DFT results

ordered ZnSe₀.₂S₀.₈ in P3m1, No. 156 / r2SCAN+rVV10 / net magnetic moment μ 0.00 Bohr magnetons per atom